Al on Ga's site near the interface of amorphous Al2O3 on amorphous InGaZnO4, 0.3 Å into the amorphous InGaZnO4 from interface 2, at a site bonded to 5 O by HSE06 (remark: one site in one model; a metastable level; the glass itself may hold the carrier; involves a charge at which the stack's own anions bond to each other; not converged with the cell's size; this method missed its lab check) -> E(+2/+1) − EV, with EV of amorphous InGaZnO4 1.63 eV, EC − Et (+2/+1, a-InGaZnO4) 1.00 eV, E(+2/+1) − EV, with EV of amorphous Al2O3 1.50 eV, EC − Et (+2/+1, a-Al2O3) 3.94 eV
an O vacancy with 2 Al in place of 2 Hf beside it near the interface of amorphous HfO2 on amorphous InGaZnO4, 5.7 Å into the amorphous HfO2 from interface 1 by TASK (remark: one site in one model; one charge is only metastable; the glass itself may hold the carrier; the defect moves or rebonds away from this site; the same calculation in HSE06 missed its lab check) -> E(+1/0) − EV, with EV of amorphous InGaZnO4 -0.08 eV
an O vacancy with 2 N in place of 2 O beside it near the interface of amorphous SiO2 on amorphous InGaZnO4 (model 2), 0.5 Å into the amorphous InGaZnO4 from interface 2 by TASK (remark: one site in one model; a metastable level in HSE06; involves a charge at which two N have bonded as N2 or its anion; a nearby site is lower; a lower state of another sort isn't counted; the defect moves or rebonds away from this site; includes a wider rearrangement of the stack; an unsure charge correction; the same calculation in HSE06 missed its lab check) -> E(+3/+2) − EV, with EV of amorphous InGaZnO4 1.31 eV